Simulation summary

Calculations on ScLaBiAlO6 (R3) (on the lattice of ScLaBiFeO6) with BLYP yield a computed band gap of 2.9 eV.